NaLaTi2O6 (Fm-3m)
functional: SevenNet-0 (machine-learned potential)
E_f: -3.04 eV atom⁻¹